Calculated properties

When a PZT 50/50 (110) [perovskite (100)]/zinc gallium telluride (100) junction is calculated with r2SCAN+rVV10 with HSE06 band edges (remark: this method missed its lab check), the conduction offset (film less substrate) is 1.45 eV.

We ran DFT-r2SCAN on rhombohedral CaIrZnGe [R3m] and found that its field gradient Vzz (Ir) is 21.2 ×10²¹ V/m² and its field gradient's asymmetry (Ir) is 0.00.

When tetragonal CdZnSi2As4 [I-4] is calculated with DFT-r2SCAN, the hole polaron mass is 0.35 m_e.

When hexagonal Y2FeAl3 [P63/mmc] is calculated with r2SCAN+SOC, the orbital moments (spins along [120], Y) is -0.004 μB, the orbital moments (spins along [120], Fe) is 0.056 μB and the orbital moments (spins along a, Fe) is 0.056 μB.

We ran DFT-r2SCAN on cubic La3Al5S12 [Ia-3d] (temp. 300 K) and found that its lattice thermal conductivity is 3.8 W/(m K), its lattice thermal conductivity in 100 nm grains is 1.9 W/(m K) and its lattice thermal diffusivity is 2.3 mm²/s.

We ran DD-RSH-CAM on a Sn interstitial in α-tin monosulfide [Pnma] and found that its transition level above valence band (+4/+3) is 0.13 eV, its transition level below conduction band (+4/+3) is 0.95 eV, its transition level above valence band (+3/+2) is 0.15 eV, its transition level below conduction band (+3/+2) is 0.93 eV, its transition level above valence band (+2/0) is 0.74 eV and its transition level below conduction band (+2/0) is 0.35 eV.

We ran DFT-r2SCAN on tetragonal PtCu2Au [P4/mmm] and found that its field gradient Vzz (Pt) is 6.66 ×10²¹ V/m² and its field gradient's asymmetry (Pt) is 0.00.

We ran DFT-r2SCAN on HgZnO2 [I-42d] and found that its field gradient Vzz (Hg) is 12.7 ×10²¹ V/m², its field gradient's asymmetry (Hg) is 0.00, its quadrupole coupling size (Hg) is 119 MHz and its highest NQR line (Hg) is 59.3 MHz.

We ran r2SCAN+rVV10 with HSE06 band edges on a zinc monoarsenide (010)/lanthanum gallate (100) junction and found that its valence offset (film less substrate) is 3.56 eV and its conduction offset (film less substrate) is -1.03 eV.

When I-42d AgInSe2(101) on C2/c Bi2Se3O10(100) is calculated with r2SCAN+rVV10, the interface dipole is 0.40 eV.

We ran r2SCAN+rVV10 on monoclinic Ba2IrGe [Cm] and found that its electrons per atom (filled shells, Ba 5p) is 6.0, its band centre from the Fermi level (filled shells, Ba 5p) is -14.01 eV, its electrons per atom (filled shells, Ir 5d) is 8.4, its band centre from the Fermi level (filled shells, Ir 5d) is -2.42 eV, its electrons per atom (filled shells, Ge 4s) is 1.6 and its band centre from the Fermi level (filled shells, Ge 4s) is -8.74 eV.

We ran r2SCAN with HSE06 band edges on W at the Nb position in hexagonal Sr4Nb2O9 [P63/m] and found that its zero phonon line (hole capture at charge 0) is 4.11 eV, its relaxation energy (hole capture at charge 0) is 1.15 eV, its mean phonon energy (hole capture at charge 0) is 69 meV, its lower bound on the Huang Rhys factor (hole capture at charge 0) is 16.6, its classical barrier to nonradiative capture (hole capture at charge 0) is 1.91 eV and its emission peak if radiative (hole capture at charge 0) is 2.96 eV.

We ran r2SCAN+rVV10 on dicalcium germanide (100) covered by boron(10-11) and found that its interface dipole is 2.50 eV.

We ran DFT-r2SCAN on NiPt6Ga [P4/mmm] and found that its mean Bader basin volume (Ni) is 9.9 Å³, its mean Bader basin volume (Pt) is 16.2 Å³ and its mean Bader basin volume (Ga) is 10.2 Å³.

When SrAg2SnSe2S2 [C2] is calculated with GW (G₀W₀@r2SCAN), the computed band gap is 1.12 eV.

When Co4NiIr4 [I4/mmm] is calculated with DFT-r2SCAN, the field gradient's asymmetry (Co) is 0.24.